First-principles data

MoF6 adsorbed on a full inhibitor layer of trimethoxy(propyl)silane (bound by Si(nPr)(OMe)3 + H* → SiC5H13O2* + CH4O; 2.8 per nm²) on a-SiO<sub>2</sub> with a surface OH coverage of 4.1 per nm² (1.45 nm² surface unit cell, gas-phase pressure of 10 Pa) was studied in transition-state theory on HSE06-D3(BJ)//r2SCAN+rVV10 (remark: not checked against measurements; one patch of a glass that a learned potential made; the slab has a lower form; with estimated vibrations), where its log₁₀ of the equilibrium fractional surface coverage of the undissociated molecule at 400 °C, reactions excluded equals -10.2.